Simulation summary

L10 PtMn (P = 10 GPa, initial space group P4/mmm) was studied in MACE-MPA-0 (machine-learned potential), where its enthalpy per atom referenced to the CsCl-type polymorph equals -2.760 meV per atom.

Within PBE+D2, L10 CoFe (space group P4/mmm) (at 7.5 GPa) (remark: doubtful: it includes the strain energy of another functional's geometry) is found to have an enthalpy per atom referenced to the CsCl-type polymorph of 0.090 meV per atom.